Computed values

compound, case, theory, remark, thermochemical threshold energy at 0 K [eV]
gas-phase dissociative ionization e⁻ + In(allyl)Me2 → In(allyl)Me + CH3⁺ + 2 e⁻, -, r²SCAN-D4//ωB97X-D3(BJ), not checked against measurements, 12.50
gas-phase DEA channel ZnH(CF3) + e⁻ → ZnH⁻ + CF3, -, CCSD(T)//ωB97X-D3(BJ), not checked against measurements, 2.47
the gas-phase dissociative electron attachment e⁻ + CaF2 → CaF⁻ + F, -, PBE0-D3(BJ)//ωB97X-D3(BJ), not checked against measurements, 4.89
the gas-phase dissociative ionization e⁻ + C2H5Br → CH2Br + CH3⁺ + 2 e⁻, parent molecule: bromoethane, r²SCAN-D4//ωB97X-D3(BJ), -, 13.61
electron-impact ion-pair formation from gas-phase GeF2(OH) yielding GeF2⁺ and OH⁻, -, PBE0-D3(BJ)//ωB97X-D3(BJ), not checked against measurements, 11.78
gas-phase ion-pair formation e⁻ + Mg(NEt2)(OH) → Mg(NEt2)⁺ (rearranged) + OH⁻ + e⁻, -, ωB97M-V//ωB97X-D3(BJ), not checked against measurements, 9.54
gas-phase EI fragmentation pathway Si2Br6 + e⁻ → SiBr3SiBr2 + Br⁺ + 2e⁻, parent molecule: hexabromodisilane, B2GP-PLYP-D3(BJ)//ωB97X-D3(BJ), not checked against measurements, 15.41
the gas-phase ion-pair formation e⁻ + Hf(NMe2)3(OEt) → Hf(NMe2)2(OEt)⁺ + NMe2⁻ + e⁻, -, ωB97M-V//ωB97X-D3(BJ), not checked against measurements, 9.04
gas-phase DEA reaction SiOClBr + e⁻ → SiOCl + Br⁻, -, B2GP-PLYP-D3(BJ)//ωB97X-D3(BJ), not checked against measurements, 0.33
gas-phase dissociative electron attachment e⁻ + SnMe3(OCH2CF3) → SnMe3⁻ + OCH2CF3, -, r²SCAN-D4//ωB97X-D3(BJ), not checked against measurements, 2.01
gas-phase DEA channel AlH(NCO) + e⁻ → AlH⁻ + NCO, -, B2GP-PLYP-D3(BJ)//ωB97X-D3(BJ), not checked against measurements, 3.85
gas-phase dissociative ionization e⁻ + NiCl2(OMe2) → NiCl2 + Me2O⁺ + 2 e⁻, -, B2GP-PLYP-D3(BJ)//ωB97X-D3(BJ), not checked against measurements, 10.82
gas-phase DEA channel As(SH)3 + e⁻ → As(SH)2⁻ + SH, -, B2GP-PLYP-D3(BJ)//ωB97X-D3(BJ), not checked against measurements, 0.73
formation of the ZrOF⁺/F⁻ ion pair in electron collisions with free ZrOF2 molecules, -, B2GP-PLYP-D3(BJ)//ωB97X-D3(BJ), not checked against measurements, 10.27
the gas-phase dissociative electron attachment e⁻ + CuCl(thf) → CuCl⁻ + THF, thf: tetrahydrofuran, PBE0-D3(BJ)//ωB97X-D3(BJ), not checked against measurements, 0.01
the gas-phase dissociative ionization e⁻ + Al(CH2tBu)Cl2 → Al(CH2tBu)Cl⁺ + Cl + 2 e⁻, -, PBE0-D3(BJ)//ωB97X-D3(BJ), not checked against measurements, 11.36
the gas-phase dissociative electron attachment e⁻ + TaCl5(thf) → TaCl4(thf)⁻ + Cl, thf: tetrahydrofuran, PBE0-D3(BJ)//ωB97X-D3(BJ), not checked against measurements, 2.37
gas-phase DEA reaction SiClBr + e⁻ → SiCl + Br⁻, -, CCSD(T)//ωB97X-D3(BJ), not checked against measurements, 0.42
the gas-phase dissociative ionization e⁻ + GeMe3(OAc) → GeMe3⁺ + OAc + 2 e⁻, -, PBE0-D3(BJ)//ωB97X-D3(BJ), not checked against measurements, 10.48
the gas-phase dissociative electron attachment e⁻ + SnMe2(NH2)2 → SnMe(NH2)2⁻ + CH3, -, ωB97M-V//ωB97X-D3(BJ), not checked against measurements, 1.04
gas-phase dissociative electron attachment e⁻ + AsH2(vinyl) → AsH(vinyl)⁻ + H, -, r²SCAN-D4//ωB97X-D3(BJ), not checked against measurements, 1.59
gas-phase DEA reaction HOBr + e⁻ → BrO + H⁻, -, B2GP-PLYP-D3(BJ)//ωB97X-D3(BJ), not checked against measurements, 3.58
the gas-phase dissociative ionization e⁻ + SeMe(NHMe) → Se(NHMe) + CH3⁺ + 2 e⁻, -, CCSD(T)//ωB97X-D3(BJ), not checked against measurements, 12.10
the gas-phase dissociative electron attachment e⁻ + PH(NHMe)2 → PH(NHMe)⁻ + NHMe, -, ωB97M-V//ωB97X-D3(BJ), not checked against measurements, 2.51
dissociative ionization of gaseous FeBr2(CO) by electron impact to give FeBr2 + CO⁺ + 2 e⁻, -, CCSD(T)//ωB97X-D3(BJ), not checked against measurements, 14.55
gas-phase DEA reaction YCl2(NCO) + e⁻ → YCl(NCO) + Cl⁻, -, B2GP-PLYP-D3(BJ)//ωB97X-D3(BJ), not checked against measurements, 1.73
reaction RuH2Cl(g) + e⁻ → RuH2⁻(g) + Cl(g), -, B2GP-PLYP-D3(BJ)//ωB97X-D3(BJ), "not checked against measurements; a species has a lower, rearranged form", 2.43
the gas-phase ion-pair formation e⁻ + HfF2 → HfF⁺ + F⁻ + e⁻, -, ωB97M-V//ωB97X-D3(BJ), not checked against measurements; the spin-orbit correction may lower a closed shell slightly too much; spin-contaminated, 10.52
gas-phase dissociative electron attachment e⁻ + SiH(NHtBu) → SiH⁻ + NHtBu, -, CCSD(T)//ωB97X-D3(BJ), not checked against measurements, 3.10
gas-phase dissociative ionization e⁻ + BH3(SMe2) → BH3⁺ + Me2S + 2 e⁻, -, B2GP-PLYP-D3(BJ)//ωB97X-D3(BJ), not checked against measurements, 12.85
electron-impact cracking of GeCl3(NH2) gas to GeCl3⁺ + NH2 + 2e⁻, -, ωB97M-V//ωB97X-D3(BJ), not checked against measurements, 12.02
gas-phase dissociative electron attachment e⁻ + BMe2(NMe2) → BMe2⁻ + NMe2, -, ωB97M-V//ωB97X-D3(BJ), not checked against measurements, 5.25